DFT results

a-InGaZnO (In:Ga:Zn = 1:3:2), metal atom (of those within 4 Å) whose 1s level changes most at an O vacancy (charge +2) by r2SCAN ΔSCF (remark: not checked against measurements; a learned potential made the glass; some sites include a lasting rearrangement of the glass) → 1-standard-deviation spread of the Ga 2p XPS chemical shift over the 7 sites at which that atom is gallium 0.14 eV
the reaction SiH3OC(CH3)(CHC(CH3)(O))* → acac* + SiH3* on Sc/Si-terminated ScSi(010) (axes c < a < b), acac: acetylacetonate by r2SCAN+rVV10//rev-vdW-DF2 (remark: the same calculation in rev-vdW-DF2 missed its lab check; the program warned about an electronic state; a lower, chelated state may have been missed; it probably has a faster way to split) → intrinsic activation energy of the surface step, from the adsorbed reactant 0.27 eV